DFT results

cubic SrLu2O4 (strontium lutetium oxide) (Fd-3m) was studied in r²SCAN, where its static k value equals 13.6.